First-principles data

monoclinic Cs2NaVO4 (No. 11), (010) slab, 12.3 Å thick film by HSE03+SOC (remark: doubtful: it includes the strain energy of another functional's geometry) => surface energy 0.29 J/m2
tetragonal CoPd5As (No. 123), neutral Co vacancy (VCo), 28-atom supercell, referenced to the pure elements by r2SCAN+rVV10 (remark: doubtful: it includes the strain energy of another functional's geometry) => formation energy 1.50 eV
orthorhombic PtZn7Ag (No. 42) by r2SCAN => density 9.757 g/cm³, mean distance to the nearest neighbour 2.660 Å, lattice constant a 3.864 Å, lattice constant b 11.57 Å, lattice constant c 11.58 Å, mean distance from Zn to its 12 nearest neighbours 2.726 Å
monoclinic WSnF5 (No. 15), (100) slab, 8.4 Å thick film by r2SCAN => work function 4.11 eV
LaSnSe (I4/mmm), (100) surface, 6.3 Å film by LDA => work function 4.12 eV
tetragonal VMoRu (No. 129), (100) slab, 6.0 Å thick film by HSEsol (remark: doubtful: it includes the strain energy of another functional's geometry) => surface energy 3.37 J/m2
orthorhombic Ta2NbW5 (No. 25) by HSE03 => density of states within about 0.4 eV of the Fermi level 0.677 states/eV per atom
rhombohedral ZrTi2VN4 (No. 166), (11-20) slab, 4.5 Å thick film by PBEsol => surface energy 2.81 J/m2